Relaxed structures from a DFT study of As on N's site next to P on N's site in GaN (P63mc)

They can include metastable forms and reference structures, such as a clean host or a free molecule. Learned potentials proposed many of the starting structures, and made any amorphous part.

A periodic cell (AsGa150N148P, charge +2), relaxed in DD-r2SCAN (18.4% exact exchange):
300
Lattice="15.8551 0 0 -7.9275 13.7309 0 0 0 15.4707" pbc="T T T"
Ga -0.004 1.788 0.001
Ga 3.174 1.789 0.001
Ga 1.59 4.407 0.012
Ga -1.601 4.52 0
Ga 4.768 4.528 0
Ga -3.148 7.314 0.01
Ga 6.319 7.314 0.008
Ga -3.198 12.849 0.001
Ga 6.365 12.841 0
Ga -0.045 12.946 0.007
Ga 3.225 12.958 0.003
Ga 0.028 6.979 0.14
Ga 3.139 7.025 0.121
Ga -1.738 10.233 0.111
Ga 4.879 10.209 0.092
Ga 1.634 10.668 0.427
N -0.001 1.807 1.943
N 3.17 1.808 1.943
N 6.334 1.837 1.941
N 9.513 1.846 1.94
N 12.691 1.836 1.941
N -1.583 4.562 1.945
N 4.752 4.564 1.945
N 7.923 4.583 1.941
N 11.102 4.583 1.94
N 6.33 7.321 1.948
N 9.512 7.324 1.939
N -4.751 10.061 1.937
N 7.921 10.062 1.936
N -6.343 12.799 1.94
N -3.167 12.81 1.943
N 6.336 12.809 1.943
N 1.585 4.533 1.957
N -3.16 7.321 1.95
N 0.008 7.265 2.034
N 3.16 7.273 2.024
N -1.588 10.08 1.992
N 4.754 10.077 1.982
N 0.003 12.835 1.958
N 3.166 12.834 1.955
N 1.591 10.158 2.19
Ga 1.585 0.898 2.583
Ga 4.757 0.913 2.586
Ga 14.268 0.912 2.586
Ga 7.922 0.954 2.587
Ga 11.102 0.953 2.588
Ga -0.007 3.631 2.591
Ga 3.178 3.631 2.591
Ga 6.345 3.664 2.584
Ga 9.512 3.679 2.58
Ga 12.679 3.662 2.585
Ga -1.61 6.374 2.625
Ga 4.777 6.377 2.618
Ga 7.929 6.409 2.579
Ga 11.095 6.408 2.579
Ga -3.188 9.139 2.606
Ga -0.014 9.126 2.621
Ga 3.189 9.124 2.631
Ga 6.356 9.14 2.601
Ga 9.512 9.15 2.578
Ga -4.757 11.894 2.58
Ga -1.583 11.931 2.62
Ga 4.753 11.926 2.614
Ga 7.926 11.894 2.58
Ga 1.588 6.339 2.662
Ga 1.583 12.029 2.749
N 1.585 0.906 4.523
N 4.76 0.912 4.524
N 7.926 0.931 4.524
N 11.098 0.93 4.524
N 14.265 0.911 4.524
N -0.005 3.647 4.527
N 3.175 3.648 4.528
N 6.344 3.663 4.523
N 9.512 3.67 4.521
N 12.68 3.663 4.523
N -1.597 6.395 4.55
N 4.766 6.396 4.545
N 7.929 6.41 4.519
N 11.095 6.409 4.519
N -0.006 9.144 4.549
N -3.174 9.151 4.534
N 6.343 9.152 4.53
N 9.512 9.153 4.516
N -4.756 11.896 4.519
N -1.583 11.907 4.543
N 4.753 11.905 4.539
N 7.926 11.896 4.519
N 1.586 6.383 4.575
N 3.177 9.143 4.555
N 1.585 11.941 4.63
Ga 0 1.818 5.162
Ga 3.17 1.818 5.162
Ga 6.337 1.839 5.163
Ga 9.512 1.845 5.164
Ga 12.688 1.838 5.163
Ga 1.585 4.542 5.173
Ga -1.588 4.56 5.168
Ga 4.758 4.562 5.168
Ga 7.928 4.581 5.159
Ga 11.097 4.581 5.159
Ga -3.182 7.317 5.167
Ga -0.008 7.306 5.173
Ga 3.18 7.305 5.174
Ga 6.35 7.318 5.165
Ga 9.512 7.323 5.158
Ga -4.764 10.07 5.16
Ga -1.593 10.071 5.168
Ga 1.585 10.07 5.169
Ga 4.765 10.072 5.169
Ga 7.933 10.069 5.16
Ga -6.343 12.809 5.158
Ga -3.182 12.818 5.164
Ga 6.351 12.817 5.163
Ga -0.024 12.852 5.195
Ga 3.195 12.85 5.195
N 0 1.822 7.101
N 3.17 1.822 7.101
N 6.338 1.835 7.103
N 9.513 1.839 7.104
N 12.687 1.835 7.102
N -1.585 4.565 7.103
N 1.585 4.552 7.103
N 4.755 4.567 7.103
N 7.926 4.58 7.101
N 11.099 4.58 7.101
N -3.179 7.321 7.1
N -0.006 7.313 7.105
N 3.177 7.312 7.105
N 6.347 7.321 7.1
N 9.512 7.324 7.1
N -4.763 10.07 7.098
N -1.595 10.075 7.104
N 1.585 10.075 7.111
N 4.766 10.076 7.104
N 7.932 10.07 7.098
N -6.343 12.81 7.099
N -3.18 12.818 7.1
N -0.016 12.839 7.113
N 3.187 12.838 7.113
N 6.349 12.817 7.1
Ga 1.585 0.908 7.734
Ga 4.755 0.916 7.735
Ga 7.924 0.936 7.745
Ga 11.101 0.936 7.744
Ga 14.27 0.916 7.735
Ga -0.003 3.648 7.737
Ga 3.174 3.648 7.737
Ga 6.344 3.663 7.737
Ga 9.512 3.67 7.736
Ga 12.681 3.663 7.737
Ga -1.6 6.394 7.719
Ga 1.587 6.384 7.702
Ga 4.769 6.395 7.724
Ga 7.931 6.408 7.737
Ga 11.093 6.407 7.738
Ga -3.185 9.149 7.721
Ga -0.012 9.147 7.707
Ga 3.184 9.146 7.704
Ga 6.354 9.149 7.724
Ga 9.512 9.152 7.736
Ga -4.761 11.898 7.736
Ga -1.595 11.913 7.725
Ga 1.585 11.934 7.692
Ga 4.765 11.912 7.728
Ga 7.93 11.898 7.735
N 1.588 6.374 9.634
N 3.189 9.143 9.649
N 1.586 11.959 9.62
N 1.585 0.907 9.677
N 4.757 0.916 9.678
N 7.926 0.934 9.684
N 11.099 0.935 9.683
N 14.268 0.915 9.677
N -0.004 3.65 9.678
N 3.175 3.65 9.678
N 6.344 3.665 9.679
N 9.512 3.673 9.679
N 12.68 3.664 9.679
N -1.604 6.391 9.656
N 4.771 6.394 9.662
N 7.928 6.411 9.681
N 11.096 6.411 9.682
N -3.189 9.146 9.661
N -0.015 9.145 9.657
N 6.357 9.147 9.665
N 9.512 9.153 9.682
N -4.756 11.897 9.68
N -1.588 11.921 9.662
N 4.758 11.917 9.666
N 7.926 11.897 9.68
Ga 1.593 10.122 10.13
Ga 0.001 7.272 10.223
Ga 3.169 7.281 10.236
Ga -1.623 10.091 10.231
Ga 4.787 10.086 10.243
Ga 0.001 1.821 10.308
Ga 3.169 1.822 10.308
Ga 6.337 1.839 10.309
Ga 9.512 1.848 10.311
Ga 12.689 1.838 10.309
Ga -1.587 4.567 10.307
Ga 1.586 4.552 10.301
Ga 4.757 4.568 10.308
Ga 7.926 4.582 10.311
Ga 11.098 4.582 10.311
Ga -3.172 7.319 10.304
Ga 6.341 7.32 10.306
Ga 9.512 7.323 10.312
Ga -4.762 10.068 10.309
Ga 7.931 10.068 10.31
Ga -6.343 12.811 10.31
Ga -3.177 12.822 10.307
Ga -0.003 12.836 10.293
Ga 3.174 12.837 10.293
Ga 6.347 12.821 10.307
N 1.593 10.165 12.04
N 1.585 4.548 12.245
N 0.011 7.275 12.164
N 3.156 7.285 12.18
N -1.613 10.097 12.181
N 4.778 10.093 12.193
N -0.004 12.837 12.249
N 3.176 12.839 12.248
N 0.002 1.815 12.252
N 3.169 1.815 12.251
N 6.335 1.84 12.253
N 12.692 1.84 12.251
N 9.512 1.85 12.257
N -1.579 4.572 12.254
N 4.749 4.574 12.255
N 7.923 4.588 12.256
N 11.102 4.588 12.256
N -3.155 7.326 12.259
N 6.326 7.326 12.26
N 9.513 7.324 12.259
N -4.751 10.063 12.261
N 7.921 10.063 12.261
N -6.342 12.803 12.256
N -3.172 12.815 12.254
N 6.342 12.815 12.254
Ga 0.02 9.169 12.457
Ga 3.149 9.171 12.525
Ga 1.587 11.934 12.846
Ga 1.585 0.903 12.885
Ga 4.757 0.917 12.881
Ga 7.924 0.944 12.878
Ga 11.102 0.946 12.875
Ga 14.268 0.916 12.881
Ga -0.002 3.64 12.882
Ga 3.173 3.64 12.882
Ga 6.341 3.67 12.882
Ga 9.512 3.683 12.887
Ga 12.684 3.669 12.881
Ga -1.571 6.4 12.873
Ga 1.584 6.369 12.869
Ga 4.741 6.402 12.876
Ga 7.921 6.415 12.888
Ga 11.104 6.415 12.888
Ga -3.157 9.156 12.867
Ga 6.328 9.156 12.868
Ga 9.512 9.151 12.879
Ga -4.755 11.897 12.882
Ga -1.583 11.913 12.863
Ga 4.753 11.913 12.864
Ga 7.926 11.897 12.882
As 0.376 9.09 14.748
N 1.585 0.889 14.833
N 4.765 0.917 14.828
N 14.26 0.914 14.829
N 7.915 0.994 14.825
N 11.112 1.001 14.822
N -0.024 3.599 14.831
N 3.197 3.598 14.83
N 6.351 3.673 14.827
N 9.512 3.702 14.832
N 12.671 3.671 14.826
N 1.59 6.189 14.837
N -1.591 6.353 14.835
N 4.756 6.362 14.836
N 7.913 6.431 14.836
N 11.112 6.432 14.836
P 2.789 9.093 14.762
N -3.121 9.162 14.833
N 6.29 9.161 14.832
N 9.511 9.152 14.829
N -4.75 11.89 14.833
N 4.753 11.95 14.829
N 7.92 11.889 14.833
N -1.587 11.958 14.829
N 1.593 12.151 14.816
Ga 6.328 1.863 15.469
Ga 9.512 1.883 15.466
Ga 12.699 1.863 15.469
Ga 7.924 4.597 15.468
Ga 11.1 4.597 15.467
Ga 9.512 7.321 15.469
Ga -4.769 10.066 15.468
Ga 7.933 10.066 15.468
Ga -6.343 12.798 15.468

A periodic cell (AsGa150N148P, charge +1, net moment 1 μB), relaxed in DD-r2SCAN (18.4% exact exchange):
300
Lattice="15.8551 0 0 -7.9275 13.7309 0 0 0 15.4707" pbc="T T T"
Ga -0.001 1.804 0.002
Ga 3.171 1.806 0.002
Ga 6.334 1.848 -0.001
Ga 12.692 1.846 -0.001
Ga 1.589 4.439 0.009
Ga -1.61 4.517 0.001
Ga 4.776 4.528 0
Ga -3.16 7.317 0.005
Ga 6.331 7.319 0.003
Ga -4.793 10.073 0.002
Ga 7.957 10.073 0.002
Ga -6.344 12.812 0
Ga -3.208 12.862 0.003
Ga -0.04 12.902 0.009
Ga 3.217 12.909 0.007
Ga 6.373 12.852 0.002
Ga 0.016 7.008 0.126
Ga 3.151 7.057 0.107
Ga -1.8 10.227 0.113
Ga 4.936 10.195 0.09
Ga 1.626 10.486 0.298
N 0.001 1.817 1.945
N 3.169 1.818 1.945
N 6.336 1.835 1.943
N 9.513 1.84 1.942
N 12.689 1.833 1.944
N -1.588 4.562 1.947
N 4.757 4.564 1.947
N 7.925 4.58 1.942
N 11.1 4.579 1.942
N 6.336 7.323 1.948
N 9.512 7.324 1.941
N -4.762 10.069 1.944
N 7.931 10.069 1.944
N -6.343 12.81 1.943
N -3.176 12.82 1.948
N 6.346 12.819 1.947
N 1.585 4.543 1.956
N -3.166 7.323 1.95
N 0.004 7.265 2.032
N 3.164 7.273 2.021
N -1.62 10.093 2.012
N 4.786 10.088 2
N -0.004 12.832 1.958
N 3.174 12.831 1.957
N 1.59 10.138 2.133
Ga 1.585 0.907 2.584
Ga 4.755 0.919 2.587
Ga 7.924 0.942 2.585
Ga 11.101 0.941 2.585
Ga 14.27 0.917 2.586
Ga -0.007 3.64 2.589
Ga 3.177 3.641 2.589
Ga 6.346 3.661 2.584
Ga 9.512 3.671 2.579
Ga 12.678 3.659 2.585
Ga -1.611 6.378 2.618
Ga 4.778 6.382 2.611
Ga 7.93 6.407 2.577
Ga 11.094 6.406 2.577
Ga -3.198 9.143 2.612
Ga -0.021 9.137 2.597
Ga 3.195 9.137 2.605
Ga 6.365 9.144 2.606
Ga 9.512 9.15 2.583
Ga -4.76 11.9 2.583
Ga -1.592 11.933 2.62
Ga 4.762 11.927 2.612
Ga 7.929 11.9 2.583
Ga 1.588 6.353 2.654
Ga 1.585 11.99 2.69
N 1.585 0.911 4.525
N 4.758 0.917 4.526
N 7.927 0.929 4.524
N 11.098 0.928 4.524
N 14.267 0.916 4.526
N -0.004 3.652 4.527
N 3.175 3.652 4.527
N 6.345 3.662 4.524
N 9.512 3.666 4.522
N 12.679 3.661 4.525
N -1.6 6.395 4.546
N 4.769 6.397 4.542
N 7.931 6.407 4.519
N 11.093 6.406 4.519
N -3.181 9.149 4.542
N -0.009 9.147 4.536
N 3.18 9.146 4.541
N 6.35 9.15 4.538
N 9.512 9.152 4.523
N -4.758 11.899 4.523
N -1.587 11.912 4.546
N 4.757 11.91 4.542
N 7.928 11.899 4.523
N 1.586 6.387 4.571
N 1.585 11.932 4.593
Ga 0 1.823 5.162
Ga 3.17 1.824 5.163
Ga 6.34 1.836 5.163
Ga 9.513 1.841 5.162
Ga 12.685 1.835 5.163
Ga 1.585 4.549 5.17
Ga -1.589 4.563 5.166
Ga 4.759 4.565 5.165
Ga 7.928 4.579 5.159
Ga 11.096 4.578 5.159
Ga -3.184 7.316 5.166
Ga -0.01 7.312 5.162
Ga 3.181 7.311 5.163
Ga 6.352 7.317 5.164
Ga 9.512 7.322 5.159
Ga -4.766 10.072 5.163
Ga -1.594 10.072 5.159
Ga 1.585 10.07 5.151
Ga 4.766 10.073 5.16
Ga 7.934 10.071 5.162
Ga -6.343 12.814 5.16
Ga -3.182 12.821 5.165
Ga -0.015 12.843 5.181
Ga 3.186 12.841 5.18
Ga 6.351 12.82 5.164
N 0 1.825 7.102
N 3.17 1.825 7.103
N 6.34 1.833 7.104
N 9.513 1.836 7.104
N 12.685 1.833 7.103
N -1.587 4.565 7.102
N 1.585 4.555 7.101
N 4.757 4.567 7.102
N 7.927 4.578 7.102
N 11.097 4.578 7.102
N -3.181 7.319 7.099
N -0.007 7.314 7.098
N 3.179 7.314 7.097
N 6.349 7.319 7.099
N 9.512 7.323 7.102
N -4.765 10.073 7.1
N -1.596 10.075 7.098
N 1.585 10.074 7.098
N 4.767 10.075 7.097
N 7.933 10.072 7.1
N -6.343 12.814 7.101
N -3.181 12.82 7.101
N -0.011 12.835 7.105
N 3.182 12.834 7.104
N 6.35 12.819 7.101
Ga 1.585 0.912 7.736
Ga 4.755 0.917 7.737
Ga 7.926 0.929 7.743
Ga 11.099 0.928 7.742
Ga 14.27 0.916 7.737
Ga -0.003 3.652 7.738
Ga 3.173 3.652 7.738
Ga 6.344 3.662 7.738
Ga 9.512 3.666 7.738
Ga 12.68 3.661 7.738
Ga -1.599 6.396 7.718
Ga 1.587 6.389 7.697
Ga 4.768 6.397 7.722
Ga 7.931 6.406 7.739
Ga 11.093 6.406 7.74
Ga -3.185 9.149 7.717
Ga -0.01 9.149 7.702
Ga 3.182 9.148 7.7
Ga 6.353 9.15 7.72
Ga 9.512 9.152 7.737
Ga -4.761 11.901 7.737
Ga -1.593 11.913 7.719
Ga 1.585 11.927 7.694
Ga 4.763 11.911 7.722
Ga 7.93 11.9 7.736
N 1.588 6.378 9.628
N -0.016 9.146 9.649
N 3.19 9.145 9.642
N 1.585 11.948 9.623
N 1.585 0.911 9.678
N 4.756 0.918 9.678
N 7.926 0.927 9.683
N 11.098 0.927 9.683
N 14.269 0.917 9.678
N -0.004 3.654 9.678
N 3.175 3.654 9.678
N 6.345 3.662 9.68
N 9.512 3.667 9.681
N 12.679 3.661 9.68
N -1.606 6.391 9.654
N 4.772 6.394 9.659
N 7.928 6.408 9.682
N 11.096 6.408 9.683
N -3.193 9.144 9.654
N 6.36 9.146 9.658
N 9.512 9.152 9.68
N -4.757 11.899 9.679
N -1.589 11.922 9.655
N 4.759 11.918 9.659
N 7.927 11.899 9.679
Ga 1.593 10.111 10.15
Ga 0 7.277 10.224
Ga 3.17 7.286 10.237
Ga -1.625 10.09 10.229
Ga 4.789 10.086 10.242
Ga 0 1.825 10.31
Ga 3.169 1.826 10.31
Ga 6.339 1.835 10.312
Ga 9.512 1.839 10.314
Ga 12.686 1.834 10.311
Ga -1.589 4.568 10.308
Ga 1.586 4.56 10.303
Ga 4.758 4.57 10.309
Ga 7.927 4.579 10.314
Ga 11.097 4.579 10.314
Ga -3.172 7.321 10.306
Ga 6.342 7.321 10.308
Ga 9.512 7.322 10.314
Ga -4.763 10.069 10.308
Ga 7.931 10.069 10.308
Ga -6.343 12.814 10.312
Ga -3.176 12.822 10.308
Ga -0.003 12.827 10.299
Ga 3.174 12.827 10.299
Ga 6.346 12.82 10.308
N 1.593 10.143 12.06
N 1.585 4.556 12.247
N 0.007 7.27 12.157
N 3.16 7.282 12.174
N -1.629 10.099 12.163
N 4.792 10.094 12.177
N 0.001 1.821 12.253
N 3.168 1.822 12.252
N 6.338 1.834 12.254
N 9.512 1.839 12.259
N 12.687 1.834 12.253
N -1.584 4.57 12.253
N 4.754 4.572 12.254
N 7.925 4.583 12.257
N 11.1 4.583 12.258
N -3.16 7.326 12.259
N 6.331 7.326 12.259
N 9.513 7.322 12.26
N -4.758 10.069 12.254
N 7.928 10.069 12.254
N -6.343 12.811 12.256
N -3.176 12.819 12.253
N -0.005 12.823 12.252
N 3.176 12.824 12.251
N 6.345 12.818 12.253
Ga 0.01 9.164 12.491
Ga 3.159 9.167 12.56
Ga 1.585 0.909 12.887
Ga 4.755 0.918 12.883
Ga 7.925 0.928 12.884
Ga 11.101 0.929 12.883
Ga 14.269 0.916 12.884
Ga -0.002 3.648 12.883
Ga 3.173 3.648 12.883
Ga 6.343 3.664 12.885
Ga 9.512 3.672 12.89
Ga 12.682 3.662 12.884
Ga -1.574 6.4 12.879
Ga 1.584 6.385 12.871
Ga 4.744 6.403 12.881
Ga 7.922 6.412 12.891
Ga 11.103 6.412 12.891
Ga -3.167 9.16 12.872
Ga 6.338 9.159 12.874
Ga 9.512 9.153 12.881
Ga -4.758 11.9 12.885
Ga -1.591 11.905 12.873
Ga 1.586 11.914 12.865
Ga 4.76 11.905 12.875
Ga 7.928 11.899 12.885
N 1.585 0.903 14.834
N 4.756 0.931 14.829
N 14.269 0.926 14.83
N 7.917 0.966 14.83
N 11.108 0.97 14.828
N -0.02 3.614 14.832
N 3.193 3.614 14.831
N 6.357 3.659 14.829
N 9.512 3.683 14.834
N 12.665 3.655 14.828
N 1.59 6.225 14.834
N -1.61 6.335 14.836
N 4.773 6.348 14.837
N 7.921 6.417 14.837
N 11.104 6.417 14.837
As 0.085 9.124 14.773
P 3.088 9.132 14.79
N 9.511 9.147 14.827
N -3.204 9.161 14.832
N 6.375 9.159 14.831
N -4.76 11.9 14.836
N 7.931 11.899 14.835
N -1.621 11.973 14.834
N 4.786 11.961 14.835
N 1.591 12.096 14.828
Ga 9.512 1.86 15.466
Ga 7.927 4.586 15.468
Ga 11.097 4.586 15.468
Ga 9.512 7.319 15.467

A periodic cell (AsGa150N148P), relaxed in DD-r2SCAN (18.4% exact exchange):
300
Lattice="15.8551 0 0 -7.9275 13.7309 0 0 0 15.4707" pbc="T T T"
Ga 0 1.816 0.002
Ga 3.17 1.817 0.003
Ga 6.339 1.837 -0.001
Ga 12.687 1.836 0
Ga -1.614 4.519 0.001
Ga 1.59 4.462 0.008
Ga 4.78 4.529 0
Ga -3.168 7.326 -0.001
Ga -4.818 10.077 0.005
Ga 7.978 10.077 0.005
Ga -6.344 12.824 0.001
Ga -3.213 12.867 0.003
Ga -0.036 12.863 0.004
Ga 3.212 12.873 0.003
Ga 6.379 12.86 0.003
Ga 0.01 7.042 0.108
Ga 3.158 7.087 0.093
Ga -1.852 10.205 0.101
Ga 4.996 10.184 0.085
Ga 1.625 10.366 0.215
N 0.001 1.824 1.947
N 3.168 1.824 1.947
N 6.337 1.832 1.945
N 9.513 1.835 1.942
N 12.688 1.831 1.945
N -1.591 4.561 1.949
N 4.76 4.563 1.948
N 7.927 4.576 1.944
N 11.098 4.576 1.943
N -3.171 7.324 1.95
N 6.342 7.324 1.949
N 9.512 7.324 1.942
N -6.343 12.818 1.946
N 6.352 12.826 1.95
N 1.586 4.548 1.956
N 0.001 7.264 2.028
N 3.168 7.273 2.018
N -4.771 10.074 1.952
N -1.643 10.098 2.021
N 4.808 10.094 2.011
N 7.939 10.074 1.951
N -3.183 12.827 1.95
N -0.008 12.826 1.956
N 3.179 12.827 1.956
N 1.592 10.123 2.104
Ga 1.585 0.913 2.584
Ga 4.754 0.922 2.587
Ga 7.925 0.93 2.58
Ga 11.101 0.93 2.582
Ga 14.271 0.92 2.586
Ga -0.006 3.648 2.587
Ga 3.177 3.648 2.588
Ga 6.348 3.658 2.583
Ga 9.512 3.664 2.578
Ga 12.677 3.656 2.584
Ga -1.611 6.383 2.61
Ga 1.588 6.364 2.644
Ga 4.778 6.386 2.604
Ga 7.93 6.405 2.575
Ga 11.094 6.405 2.574
Ga -3.205 9.145 2.614
Ga -0.024 9.148 2.571
Ga 3.198 9.146 2.582
Ga 6.372 9.146 2.609
Ga 9.511 9.15 2.588
Ga -4.762 11.903 2.584
Ga -1.597 11.93 2.613
Ga 4.767 11.926 2.608
Ga 7.931 11.903 2.584
Ga 1.586 11.962 2.653
N 1.585 0.915 4.527
N 4.756 0.919 4.528
N 7.927 0.927 4.523
N 11.098 0.926 4.523
N 14.269 0.919 4.528
N -0.004 3.655 4.528
N 3.175 3.655 4.528
N 6.346 3.66 4.525
N 9.512 3.663 4.523
N 12.679 3.66 4.526
N -1.602 6.396 4.543
N 4.771 6.396 4.539
N 7.932 6.404 4.52
N 11.092 6.404 4.519
N -3.187 9.147 4.546
N -0.012 9.148 4.524
N 3.184 9.147 4.531
N 6.356 9.148 4.543
N 9.512 9.15 4.528
N -4.76 11.901 4.526
N -1.59 11.914 4.545
N 4.76 11.912 4.542
N 7.929 11.901 4.526
N 1.587 6.39 4.567
N 1.585 11.927 4.572
Ga -1.594 10.072 5.15
Ga 1.585 10.068 5.135
Ga 0 1.827 5.163
Ga 3.17 1.828 5.163
Ga 6.341 1.834 5.162
Ga 9.512 1.837 5.16
Ga 12.684 1.833 5.162
Ga -1.59 4.565 5.164
Ga 1.585 4.556 5.168
Ga 4.76 4.567 5.164
Ga 7.929 4.577 5.159
Ga 11.095 4.577 5.159
Ga -3.185 7.315 5.164
Ga -0.01 7.317 5.152
Ga 3.182 7.316 5.155
Ga 6.353 7.316 5.163
Ga 9.512 7.32 5.159
Ga -4.766 10.073 5.164
Ga 4.766 10.072 5.152
Ga 7.935 10.072 5.164
Ga -6.343 12.817 5.161
Ga -3.181 12.822 5.164
Ga -0.01 12.836 5.17
Ga 3.181 12.835 5.17
Ga 6.35 12.821 5.163
N 0 1.828 7.103
N 3.17 1.828 7.104
N 6.341 1.832 7.104
N 9.513 1.834 7.104
N 12.684 1.832 7.104
N -1.588 4.566 7.101
N 1.585 4.557 7.1
N 4.758 4.568 7.102
N 7.928 4.577 7.103
N 11.097 4.577 7.103
N -3.182 7.317 7.098
N -0.008 7.315 7.091
N 3.18 7.314 7.091
N 6.35 7.318 7.099
N 9.512 7.322 7.103
N -4.766 10.074 7.101
N -1.597 10.075 7.092
N 1.585 10.073 7.086
N 4.768 10.075 7.093
N 7.934 10.073 7.101
N -6.343 12.817 7.102
N -3.181 12.822 7.1
N -0.009 12.832 7.099
N 3.18 12.831 7.099
N 6.35 12.821 7.101
Ga 1.585 0.914 7.737
Ga 4.755 0.918 7.738
Ga 7.927 0.924 7.742
Ga 11.099 0.923 7.742
Ga 14.27 0.917 7.738
Ga -0.003 3.655 7.738
Ga 3.173 3.656 7.738
Ga 6.344 3.661 7.739
Ga 9.512 3.663 7.739
Ga 12.681 3.66 7.739
Ga -1.598 6.399 7.717
Ga 1.586 6.394 7.695
Ga 4.767 6.399 7.722
Ga 7.931 6.405 7.741
Ga 11.094 6.405 7.741
Ga -3.184 9.149 7.715
Ga 6.353 9.15 7.719
Ga -0.009 9.151 7.697
Ga 3.181 9.15 7.696
Ga 9.512 9.152 7.738
Ga -4.76 11.902 7.737
Ga -1.591 11.912 7.715
Ga 1.585 11.92 7.694
Ga 4.762 11.91 7.719
Ga 7.93 11.902 7.737
N 1.588 6.383 9.626
N -3.194 9.144 9.649
N -0.016 9.147 9.641
N 3.19 9.146 9.636
N -1.59 11.922 9.649
N 1.585 11.941 9.624
N 1.585 0.914 9.679
N 4.756 0.919 9.679
N 7.927 0.922 9.683
N 11.098 0.923 9.682
N 14.27 0.918 9.679
N -0.004 3.657 9.678
N 3.174 3.657 9.678
N 6.345 3.66 9.68
N 9.512 3.663 9.682
N 12.679 3.66 9.68
N -1.606 6.393 9.653
N 4.773 6.395 9.658
N 7.929 6.406 9.683
N 11.096 6.406 9.684
N 6.361 9.145 9.654
N 9.512 9.151 9.678
N -4.758 11.901 9.678
N 4.76 11.918 9.654
N 7.928 11.901 9.678
Ga -0.001 7.284 10.23
Ga 3.171 7.292 10.242
Ga -1.624 10.088 10.231
Ga 1.592 10.103 10.166
Ga 4.788 10.084 10.244
Ga 0 1.829 10.312
Ga 3.17 1.829 10.312
Ga 6.341 1.832 10.314
Ga 9.513 1.834 10.317
Ga 12.685 1.832 10.313
Ga -1.59 4.572 10.311
Ga 1.586 4.567 10.305
Ga 4.759 4.573 10.311
Ga 7.928 4.577 10.316
Ga 11.097 4.577 10.316
Ga -3.172 7.323 10.309
Ga 6.342 7.323 10.311
Ga 9.512 7.322 10.317
Ga -4.762 10.07 10.308
Ga 7.931 10.07 10.308
Ga -6.343 12.816 10.313
Ga -3.175 12.82 10.309
Ga -0.002 12.819 10.303
Ga 3.173 12.82 10.303
Ga 6.345 12.819 10.31
N 1.593 10.129 12.071
N 1.585 4.561 12.247
N 0.005 7.271 12.157
N 3.163 7.282 12.173
N -4.764 10.073 12.249
N -1.639 10.099 12.153
N 4.802 10.095 12.168
N 7.933 10.073 12.249
N 0.001 1.826 12.253
N 3.169 1.827 12.253
N 6.34 1.831 12.255
N 9.512 1.832 12.26
N 12.685 1.831 12.254
N -1.587 4.571 12.253
N 4.757 4.572 12.254
N 7.927 4.579 12.259
N 11.098 4.579 12.259
N -3.163 7.327 12.259
N 6.334 7.326 12.26
N 9.513 7.322 12.26
N -6.343 12.817 12.256
N -3.179 12.821 12.251
N -0.006 12.814 12.253
N 3.177 12.816 12.252
N 6.348 12.821 12.252
Ga 0.003 9.164 12.539
Ga 3.166 9.166 12.599
Ga 1.585 0.914 12.888
Ga 4.754 0.918 12.886
Ga 7.925 0.916 12.89
Ga 11.1 0.917 12.888
Ga 14.27 0.917 12.886
Ga -0.002 3.655 12.885
Ga 3.173 3.655 12.885
Ga 6.343 3.661 12.888
Ga 9.512 3.664 12.893
Ga 12.681 3.66 12.887
Ga -1.574 6.405 12.885
Ga 1.584 6.396 12.875
Ga 4.745 6.406 12.887
Ga 7.923 6.41 12.894
Ga 11.103 6.41 12.894
Ga -3.174 9.164 12.883
Ga 6.345 9.162 12.883
Ga 9.512 9.154 12.884
Ga -4.759 11.901 12.887
Ga -1.596 11.898 12.882
Ga 1.586 11.898 12.879
Ga 4.765 11.898 12.882
Ga 7.929 11.901 12.887
N 1.585 0.914 14.835
N 4.749 0.94 14.83
N 7.918 0.946 14.833
N 14.275 0.935 14.831
N 11.109 0.951 14.832
N -0.018 3.625 14.833
N 3.191 3.624 14.832
N 6.36 3.649 14.831
N 12.663 3.645 14.83
N 9.512 3.668 14.836
N 1.591 6.245 14.832
N -1.622 6.327 14.838
N 4.785 6.34 14.838
N 7.927 6.405 14.838
N 11.099 6.406 14.839
N 9.509 9.143 14.825
N -3.282 9.158 14.831
As -0.042 9.151 14.798
P 3.227 9.154 14.81
N 6.444 9.155 14.83
N -4.77 11.908 14.837
N 7.938 11.907 14.837
N -1.645 11.979 14.836
N 4.809 11.968 14.836
N 1.593 12.064 14.831
Ga 9.512 1.841 15.466
Ga 7.93 4.578 15.468
Ga 11.095 4.578 15.467
Ga 6.339 7.325 15.469
Ga 9.512 7.319 15.465
